crystal, symmetry, method, result
Tl3La2CeSe6, C2/m, r2SCAN+rVV10, electron density-of-states effective mass 9.6 m_0; effective density of states in the conduction band at 300 K 7.5e+20 per cm³; gap to the next-higher conduction band in the same spin channel 0.00 eV; energy distance to the bottom of the conduction band of opposite spin 0.30 eV; hole density-of-states effective mass 20 m_0; effective DOS N_v (T = 300 K) 2.2e+21 per cm³
AlBa2O6Te, "R-3m, no. 166", r²SCAN, electron density-of-states effective mass 1.8 m_0; effective density of states in the conduction band at 300 K 6.1e+19 per cm³; ΔE to next CB 0.26 eV; effective hole mass 2.3 m_0; hole density-of-states effective mass 5.8 m_0; effective DOS N_v (T = 300 K) 3.5e+20 per cm³
Br2F8Ni, "P-1, no. 2", r2SCAN+rVV10, electron density-of-states effective mass 7.3 m_0; effective density of states in the conduction band at 300 K 5e+20 per cm³; gap to the next-higher conduction band in the same spin channel 0.01 eV; hole density-of-states effective mass 20 m_0; effective DOS N_v (T = 300 K) 2.2e+21 per cm³; spacing between the uppermost valence band and the next one of like spin 0.09 eV
KTlIn2Te4, I422, r2SCAN+rVV10, electron density-of-states effective mass 0.88 m_0; effective density of states in the conduction band at 300 K 2.1e+19 per cm³; ΔE to next CB 0.89 eV; effective hole mass 0.83 m_0; hole density-of-states effective mass 2.1 m_0; effective DOS N_v (T = 300 K) 7.5e+19 per cm³
O12P3SbV2, "C2/c, no. 15", r2SCAN+U, electron density-of-states effective mass 7.7 m_0; effective density of states in the conduction band at 300 K 5.3e+20 per cm³; gap to the next-higher conduction band in the same spin channel 0.00 eV; effective hole mass 8.6 m_0; hole density-of-states effective mass 6.3 m_0; effective DOS N_v (T = 300 K) 4e+20 per cm³
NaLaCd2O4, I4/mmm, r²SCAN, electron density-of-states effective mass 0.21 m_0; effective density of states in the conduction band at 300 K 2.4e+18 per cm³; ΔE to next CB 4.37 eV; effective hole mass 0.96 m_0; hole density-of-states effective mass 6.2 m_0; effective DOS N_v (T = 300 K) 3.9e+20 per cm³
C12H16N2O4Se, "C2, no. 5", r2SCAN+rVV10, electron density-of-states effective mass 2.1 m_0; effective density of states in the conduction band at 300 K 7.8e+19 per cm³; ΔE to next CB 0.15 eV; effective hole mass 4.4 m_0; hole density-of-states effective mass 4.8 m_0; effective DOS N_v (T = 300 K) 2.7e+20 per cm³
AmLa3O7, "Cmcm, no. 63", r²SCAN, electron density-of-states effective mass 8.8 m_0; effective density of states in the conduction band at 300 K 6.6e+20 per cm³; gap to the next-higher conduction band in the same spin channel 0.07 eV; energy distance to the bottom of the conduction band of opposite spin 1.78 eV; effective hole mass 3.8 m_0; hole density-of-states effective mass 2.2 m_0
Cl6OSr4, "P63mc, no. 186", r2SCAN+rVV10, electron density-of-states effective mass 0.40 m_0; effective density of states in the conduction band at 300 K 6.3e+18 per cm³; ΔE to next CB 0.58 eV; effective hole mass 8.7 m_0; hole density-of-states effective mass 12 m_0; effective DOS N_v (T = 300 K) 1.1e+21 per cm³
F6PbU, "Fm-3m, no. 225", r2SCAN+U, electron density-of-states effective mass 11 m_0; effective density of states in the conduction band at 300 K 9.4e+20 per cm³; gap to the next-higher conduction band in the same spin channel 0.00 eV; energy distance to the bottom of the conduction band of opposite spin 0.70 eV; hole density-of-states effective mass 23 m_0; effective DOS N_v (T = 300 K) 2.8e+21 per cm³
BaNpO6V, "P312, no. 149", r²SCAN, electron density-of-states effective mass 4.7 m_0; effective density of states in the conduction band at 300 K 2.6e+20 per cm³; gap to the next-higher conduction band in the same spin channel 0.01 eV; energy distance to the bottom of the conduction band of opposite spin 0.52 eV; effective hole mass 2.5 m_0; hole density-of-states effective mass 1.6 m_0
Ba2LaO6Ta, "Fm-3m, no. 225", r²SCAN, electron density-of-states effective mass 3.5 m_0; effective density of states in the conduction band at 300 K 1.7e+20 per cm³; ΔE to next CB 0.00 eV; effective hole mass 2.5 m_0; hole density-of-states effective mass 12 m_0; effective DOS N_v (T = 300 K) 1e+21 per cm³
Br3ClK4, "Pm-3m, no. 221", r2SCAN+rVV10, electron density-of-states effective mass 0.40 m_0; effective density of states in the conduction band at 300 K 6.3e+18 per cm³; ΔE to next CB 1.10 eV; effective hole mass 3.1 m_0; hole density-of-states effective mass 5.7 m_0; effective DOS N_v (T = 300 K) 3.4e+20 per cm³
CuLiO8Y4, "Cmmm, no. 65", r²SCAN, electron density-of-states effective mass 3.8 m_0; effective density of states in the conduction band at 300 K 1.8e+20 per cm³; ΔE to next CB 4.64 eV; effective hole mass 1.1 m_0; hole density-of-states effective mass 3.3 m_0; effective DOS N_v (T = 300 K) 1.5e+20 per cm³
Rb2Te, "P63/mmc, no. 194", r2SCAN+rVV10, electron density-of-states effective mass 0.26 m_0; effective density of states in the conduction band at 300 K 3.2e+18 per cm³; ΔE to next CB 1.61 eV; effective hole mass 0.67 m_0; hole density-of-states effective mass 0.76 m_0; effective DOS N_v (T = 300 K) 1.7e+19 per cm³
Cl6Li2Zr, "P-31c, no. 163", r2SCAN+rVV10, electron density-of-states effective mass 12 m_0; effective density of states in the conduction band at 300 K 1e+21 per cm³; ΔE to next CB 0.00 eV; effective hole mass 1.7 m_0; hole density-of-states effective mass 3.6 m_0; effective DOS N_v (T = 300 K) 1.7e+20 per cm³
O12Se3Y2, "R-3c, no. 167", r²SCAN, electron density-of-states effective mass 0.70 m_0; effective density of states in the conduction band at 300 K 1.5e+19 per cm³; ΔE to next CB 0.26 eV; effective hole mass 11 m_0; hole density-of-states effective mass 9.2 m_0; effective DOS N_v (T = 300 K) 7e+20 per cm³
NaSn4(PO4)3, R3c, r²SCAN, electron density-of-states effective mass 5.2 m_0; effective density of states in the conduction band at 300 K 2.9e+20 per cm³; ΔE to next CB 0.00 eV; effective hole mass 6.4 m_0; hole density-of-states effective mass 7.2 m_0; effective DOS N_v (T = 300 K) 4.9e+20 per cm³
GdS2Tl, "R-3m, no. 166", r2SCAN+rVV10, electron density-of-states effective mass 3.2 m_0; effective density of states in the conduction band at 300 K 1.4e+20 per cm³; gap to the next-higher conduction band in the same spin channel 0.03 eV; effective hole mass 0.40 m_0; hole density-of-states effective mass 0.44 m_0; effective DOS N_v (T = 300 K) 7.3e+18 per cm³
O2Te, "Fdd2, no. 43", r²SCAN, electron density-of-states effective mass 0.69 m_0; effective density of states in the conduction band at 300 K 1.4e+19 per cm³; ΔE to next CB 0.76 eV; effective hole mass 2.2 m_0; hole density-of-states effective mass 5.7 m_0; effective DOS N_v (T = 300 K) 3.4e+20 per cm³
CsGd2LiO4, "Cmcm, no. 63", r²SCAN, electron density-of-states effective mass 0.90 m_0; effective density of states in the conduction band at 300 K 2.1e+19 per cm³; gap to the next-higher conduction band in the same spin channel 0.15 eV; effective hole mass 5.6 m_0; hole density-of-states effective mass 6.4 m_0; effective DOS N_v (T = 300 K) 4e+20 per cm³
NiO8RbSe2, "R-3, no. 148", r2SCAN+U, electron density-of-states effective mass 9.2 m_0; effective density of states in the conduction band at 300 K 7e+20 per cm³; gap to the next-higher conduction band in the same spin channel 1.94 eV; effective hole mass 13 m_0; hole density-of-states effective mass 11 m_0; effective DOS N_v (T = 300 K) 8.8e+20 per cm³
Ba4O8SbY, "Cmmm, no. 65", r²SCAN, electron density-of-states effective mass 0.57 m_0; effective density of states in the conduction band at 300 K 1.1e+19 per cm³; ΔE to next CB 0.74 eV; effective hole mass 5.6 m_0; hole density-of-states effective mass 5.9 m_0; effective DOS N_v (T = 300 K) 3.6e+20 per cm³
Cl8InNaPu2, "P2/m, no. 10", r2SCAN+rVV10, electron density-of-states effective mass 21 m_0; effective density of states in the conduction band at 300 K 2.3e+21 per cm³; gap to the next-higher conduction band in the same spin channel 0.17 eV; hole density-of-states effective mass 21 m_0; effective DOS N_v (T = 300 K) 2.4e+21 per cm³; spacing between the uppermost valence band and the next one of like spin 0.01 eV